Simulation summary

We ran r²SCAN on Ca5Pt2Sb [I4/mcm, no. 140] (species: H2) and found that its energy released on H2 uptake is 1.83 eV per molecule and its H2 mass uptake (step 1) is 0.14 %.